* Au-Al compound Au₂Al (Cmc2₁, no. 36): r2SCAN formation energy -0.3 eV/atom; vs expt.: Au2Al (phase not stated): formation enthalpy -25 kcal/mol (298 K)
* Ta-Fe-Co-Sn compound Ta₃Fe₃Co₅Sn (Cm, no. 8): r2SCAN (remark: doubtful: it includes the strain energy of another functional's geometry) formation energy 0.0 eV/atom
* Ba₂Sr₂SeTe₃ (Cmmm, no. 65): PET-OMAD-S (machine-learned potential) formation energy -1.8 eV/atom
* InGaO₂ (indium gallium oxide) (R-3m, no. 166): LDA (remark: doubtful: it includes the strain energy of another functional's geometry) formation energy -1.7 eV/atom
* Ta-Ru-Cu compound Ta₅Ru₆Cu (Immm, no. 71): r2SCAN+D3(BJ)+SOC (remark: doubtful: it includes the strain energy of another functional's geometry) formation energy -0.4 eV/atom
* Ag3Sn (P63/mmc): MACE-MPA-0 (machine-learned potential) formation energy 0.0 eV/atom; vs expt.: Ag3Sn (ε, Pmmn): formation enthalpy -16.7 kJ/mol (298 K, nominal composition Ag0.744Sn0.256, tin solution calorimetry)
* Ag-Pd-Cd compound AgPd₅Cd₂ (I4/mmm, no. 139): PBEsol formation energy -0.2 eV/atom
* In₂Ga₇BN₁₀ (P1, no. 1): PET-OMat-S (machine-learned potential) formation energy -0.4 eV/atom
* CuInSnTeSe₃ (P1, no. 1): PET-MAD-S 1.6+D3(BJ) (machine-learned potential) formation energy -0.4 eV/atom
* KAgF3 (Pnma): PBEsol formation energy -1.8 eV/atom
* Ta₄SeS₇ (Pm, no. 6): r2SCAN+D3(BJ) formation energy -1.2 eV/atom
* HfZr₂Co₄Si₄ (hafnium zirconium cobalt silicide) (Imm2, no. 44): MACE-MPA-0 (machine-learned potential) formation energy -0.8 eV/atom
* MgCu2SiSe3Te (Cm): optPBE-vdW (remark: doubtful: it includes the strain energy of another functional's geometry) formation energy -0.5 eV/atom
* Nb₂Mo₃S₇Se₃ (Cm, no. 8): r2SCAN+rVV10 (remark: doubtful: it includes the strain energy of another functional's geometry) formation energy -1.1 eV/atom
* TaNbMo2As8 (Pm): r2SCAN formation energy -0.4 eV/atom
* Co₂PdSe₄ (cobalt palladium selenide) (C2/m, no. 12): SCAN (remark: doubtful: it includes the strain energy of another functional's geometry) formation energy -0.3 eV/atom